threefold-coordinated F next to Y in 2 nm HfO2 on 1 nm SiO2 with a +0.2 V dipole by PBEsol => equivalent oxide thickness 1.45 nm